Calculated properties

compound & case & theory & remark & (+2/+1) charge transition level above the VBM of β-Ga$_{2}$O$_{3}$ [eV] & (+1/0) charge transition level above the VBM of β-Ga$_{2}$O$_{3}$ [eV] \\
\hline
oxygen vacancy close to the interface between amorphous SiO$_{2}$ and (010) β-Ga$_{2}$O$_{3}$ & z = 3.1 Å into a-SiO$_{2}$ (z = 0 at interface 1), bonding neighbors: 2 Si & HISS & one site in one model; a metastable level in HSE06; a nearby site is lower; a lower state of another sort isn't counted; the same calculation in HSE06 missed its lab check & 3.77 & 1.73 \\